DFT results

1. first transition state for Si–Ge bond cleavage in Si(GeH₃)(SiH₃)(OH)-GeH₃ (SiGe cluster model) by HF in water, 3 further explicit waters, etchant at 1 mol/L, associative path; at this point: Si-F forms and 2 H transfers: B3LYP-D4/C-PCM Si-Ge distance (bond to the leaving group) 2.404 Å, magnitude of the imaginary frequency 242 cm-1, Si-F distance (forming bond) 1.912 Å, angle between the forming bond and the bond to the leaving group 90 degrees